According to r2SCAN+rVV10, TaMoSb (P4/nmm) has a 5d-projected local density of states at the Fermi level per eV per tantalum atom of 0.36, a 4d-projected local density of states at the Fermi level per eV per molybdenum atom of 0.78, a 5s-projected local density of states at the Fermi level per eV per antimony atom of 0.069 and a 5p-projected local density of states at the Fermi level per eV per antimony atom of 0.34.
At the r²SCAN level, ScNb₃C₄ (#65) shows a 3d-projected local density of states at the Fermi level per eV per scandium atom of 0.18, a 4d-projected local density of states at the Fermi level per eV per niobium atom of 0.47 and a 2p-projected local density of states at the Fermi level per eV per carbon atom of 0.16.
At the r²SCAN level, Ag₅Al₆ (#12) shows a 4d-projected local density of states at the Fermi level per eV per silver atom of 0.050 and a 3p-projected local density of states at the Fermi level per eV per aluminum atom of 0.27.
According to r²SCAN, SrPd₂GaAl (#129) has a 4d-projected local density of states at the Fermi level per eV per strontium atom of 0.45, a 4d-projected local density of states at the Fermi level per eV per palladium atom of 0.20, a 4s-projected local density of states at the Fermi level per eV per gallium atom of 0.048, a 4p-projected local density of states at the Fermi level per eV per gallium atom of 0.61 and a 3p-projected local density of states at the Fermi level per eV per aluminum atom of 0.49.
At the r²SCAN level, YCu₂GaGe (#129) shows a 4d-projected local density of states at the Fermi level per eV per yttrium atom of 0.53, a 3d-projected local density of states at the Fermi level per eV per copper atom of 0.11, a 4s-projected local density of states at the Fermi level per eV per gallium atom of 0.034, a 4p-projected local density of states at the Fermi level per eV per gallium atom of 0.27, a 4s-projected local density of states at the Fermi level per eV per germanium atom of 0.020 and a 4p-projected local density of states at the Fermi level per eV per germanium atom of 0.33.
According to r²SCAN, CeCd₂ (#191) has a 5d-projected local density of states at the Fermi level per eV per cerium atom of 0.80, a 4f-projected local density of states at the Fermi level per eV per cerium atom of 0.55 and a 4d-projected local density of states at the Fermi level per eV per cadmium atom of 0.008.
At the r²SCAN level, ErNi₄Au (#216) shows a 5d-projected local density of states at the Fermi level per eV per erbium atom of 0.46, a 3d-projected local density of states at the Fermi level per eV per nickel atom of 0.99 and a 5d-projected local density of states at the Fermi level per eV per gold atom of 0.087.
According to r²SCAN, MnCuAu₆ (#12) has a 3d-projected local density of states at the Fermi level per eV per manganese atom of 0.28, a 3d-projected local density of states at the Fermi level per eV per copper atom of 0.089 and a 5d-projected local density of states at the Fermi level per eV per gold atom of 0.093.
At the r²SCAN level, Ca₅Ni₄ (#12) shows a 3d-projected local density of states at the Fermi level per eV per calcium atom of 0.24 and a 3d-projected local density of states at the Fermi level per eV per nickel atom of 0.42.
At the r²SCAN level, Nb2FeAu (P4/mmm) shows a 4d-projected local density of states at the Fermi level per eV per niobium atom of 1.00, a 3d-projected local density of states at the Fermi level per eV per iron atom of 0.68 and a 5d-projected local density of states at the Fermi level per eV per gold atom of 0.14.
At the r²SCAN level, Ba2Pd6PtGe (C2/m) shows a 5d-projected local density of states at the Fermi level per eV per barium atom of 0.14, a 4d-projected local density of states at the Fermi level per eV per palladium atom of 0.20, a 5d-projected local density of states at the Fermi level per eV per platinum atom of 0.35, a 4s-projected local density of states at the Fermi level per eV per germanium atom of 0.036 and a 4p-projected local density of states at the Fermi level per eV per germanium atom of 0.32.
At the r²SCAN level, Mg₁₅In (#187) shows a 5s-projected local density of states at the Fermi level per eV per indium atom of 0.086 and a 5p-projected local density of states at the Fermi level per eV per indium atom of 0.46.
According to r2SCAN+rVV10, Ca₂LaZn₂Ge₂ (#166) has a 3d-projected local density of states at the Fermi level per eV per calcium atom of 0.61, a 5d-projected local density of states at the Fermi level per eV per lanthanum atom of 1.07, a 4f-projected local density of states at the Fermi level per eV per lanthanum atom of 0.078, a 3d-projected local density of states at the Fermi level per eV per zinc atom of 0.009, a 4s-projected local density of states at the Fermi level per eV per germanium atom of 0.006 and a 4p-projected local density of states at the Fermi level per eV per germanium atom of 0.11.
At the r²SCAN level, Y₂Ag₁₅Zn₂ (#166) shows a 4d-projected local density of states at the Fermi level per eV per yttrium atom of 1.47, a 4d-projected local density of states at the Fermi level per eV per silver atom of 0.059 and a 3d-projected local density of states at the Fermi level per eV per zinc atom of 0.004.
According to r²SCAN, Ti₂Mn₃Ge (#194) has a 3d-projected local density of states at the Fermi level per eV per titanium atom of 0.69, a 3d-projected local density of states at the Fermi level per eV per manganese atom of 0.49, a 4s-projected local density of states at the Fermi level per eV per germanium atom of 0.019 and a 4p-projected local density of states at the Fermi level per eV per germanium atom of 0.11.
According to r²SCAN, ordered Ba₀.₂Sr₀.₈NbO₃ (#123) has a 5d-projected local density of states at the Fermi level per eV per barium atom of 0.054, a 4d-projected local density of states at the Fermi level per eV per strontium atom of 0.044, a 4d-projected local density of states at the Fermi level per eV per niobium atom of 0.96 and a 2p-projected local density of states at the Fermi level per eV per oxygen atom of 0.053.
At the r²SCAN level, Ca₃LaTl₄ (#166) shows a 3d-projected local density of states at the Fermi level per eV per calcium atom of 0.39, a 5d-projected local density of states at the Fermi level per eV per lanthanum atom of 0.86, a 4f-projected local density of states at the Fermi level per eV per lanthanum atom of 0.18, a 6s-projected local density of states at the Fermi level per eV per thallium atom of 0.047 and a 6p-projected local density of states at the Fermi level per eV per thallium atom of 0.61.
At the r²SCAN level, Ca₂Cu₂Ag (#127) shows a 3d-projected local density of states at the Fermi level per eV per calcium atom of 0.38, a 3d-projected local density of states at the Fermi level per eV per copper atom of 0.053 and a 4d-projected local density of states at the Fermi level per eV per silver atom of 0.036.
According to r²SCAN, TaV4Fe5 (P4/mmm) has a 5d-projected local density of states at the Fermi level per eV per tantalum atom of 0.71, a 3d-projected local density of states at the Fermi level per eV per vanadium atom of 0.76 and a 3d-projected local density of states at the Fermi level per eV per iron atom of 0.56.
At the r²SCAN level, HfAuB (#63) shows a 5d-projected local density of states at the Fermi level per eV per hafnium atom of 0.43, a 5d-projected local density of states at the Fermi level per eV per gold atom of 0.058 and a 2p-projected local density of states at the Fermi level per eV per boron atom of 0.067.
At the r²SCAN level, Y₂InPb₃ (#65) shows a 4d-projected local density of states at the Fermi level per eV per yttrium atom of 0.53, a 5s-projected local density of states at the Fermi level per eV per indium atom of 0.053, a 5p-projected local density of states at the Fermi level per eV per indium atom of 0.39, a 6s-projected local density of states at the Fermi level per eV per lead atom of 0.046 and a 6p-projected local density of states at the Fermi level per eV per lead atom of 0.31.
According to r²SCAN, Zr₃C (#71) has a 4d-projected local density of states at the Fermi level per eV per zirconium atom of 0.88 and a 2p-projected local density of states at the Fermi level per eV per carbon atom of 0.15.
According to r²SCAN, Ta4CoCu (P4/mcc) has a 5d-projected local density of states at the Fermi level per eV per tantalum atom of 1.01, a 3d-projected local density of states at the Fermi level per eV per cobalt atom of 0.75 and a 3d-projected local density of states at the Fermi level per eV per copper atom of 0.22.
At the r²SCAN level, ZrNbAl₂ (#62) shows a 4d-projected local density of states at the Fermi level per eV per zirconium atom of 0.60, a 4d-projected local density of states at the Fermi level per eV per niobium atom of 0.72 and a 3p-projected local density of states at the Fermi level per eV per aluminum atom of 0.18.
At the r²SCAN level, Ba₂Ag₆AuZn (#12) shows a 5d-projected local density of states at the Fermi level per eV per barium atom of 0.80, a 4d-projected local density of states at the Fermi level per eV per silver atom of 0.051, a 5d-projected local density of states at the Fermi level per eV per gold atom of 0.064 and a 3d-projected local density of states at the Fermi level per eV per zinc atom of 0.009.
According to r²SCAN, LaY₅Cu₄ (#123) has a 5d-projected local density of states at the Fermi level per eV per lanthanum atom of 1.53, a 4f-projected local density of states at the Fermi level per eV per lanthanum atom of 0.17, a 4d-projected local density of states at the Fermi level per eV per yttrium atom of 0.78 and a 3d-projected local density of states at the Fermi level per eV per copper atom of 0.091.
According to r²SCAN, ScRuIn₅ (#123) has a 3d-projected local density of states at the Fermi level per eV per scandium atom of 0.61, a 4d-projected local density of states at the Fermi level per eV per ruthenium atom of 0.87, a 5s-projected local density of states at the Fermi level per eV per indium atom of 0.042 and a 5p-projected local density of states at the Fermi level per eV per indium atom of 0.23.
At the r2SCAN+rVV10 level, La₅HgTe₄ (#87) shows a 5d-projected local density of states at the Fermi level per eV per lanthanum atom of 0.67, a 4f-projected local density of states at the Fermi level per eV per lanthanum atom of 0.13, a 5d-projected local density of states at the Fermi level per eV per mercury atom of 0.021, a 5s-projected local density of states at the Fermi level per eV per tellurium atom of 0.006 and a 5p-projected local density of states at the Fermi level per eV per tellurium atom of 0.072.
At the r2SCAN+rVV10 level, Ba₂N₂I (#15) shows a 5d-projected local density of states at the Fermi level per eV per barium atom of 0.27, a 2p-projected local density of states at the Fermi level per eV per nitrogen atom of 0.52 and a 5p-projected local density of states at the Fermi level per eV per iodine atom of 0.015.
At the r²SCAN level, VW₂Cr (#225) shows a 3d-projected local density of states at the Fermi level per eV per vanadium atom of 0.49, a 5d-projected local density of states at the Fermi level per eV per tungsten atom of 0.26 and a 3d-projected local density of states at the Fermi level per eV per chromium atom of 0.58.
According to r2SCAN+rVV10, Ca2N (R-3m) has a 3d-projected local density of states at the Fermi level per eV per calcium atom of 0.18 and a 2p-projected local density of states at the Fermi level per eV per nitrogen atom of 0.099.
At the r²SCAN level, Ba₂Pt₆BAs (#166) shows a 5d-projected local density of states at the Fermi level per eV per barium atom of 0.27, a 5d-projected local density of states at the Fermi level per eV per platinum atom of 0.43, a 2p-projected local density of states at the Fermi level per eV per boron atom of 0.26, a 4s-projected local density of states at the Fermi level per eV per arsenic atom of 0.016 and a 4p-projected local density of states at the Fermi level per eV per arsenic atom of 0.28.